NbSSe (No. 186), nanosheet, layer count 1 by PBE+rVV10L => calculated bandgap energy 0.00 eV
ordered Ge0.5Si0.5O2 (No. 65), (010) face, 6.1 Å thick film by PBE => surface energy per unit area 0.72 J/m²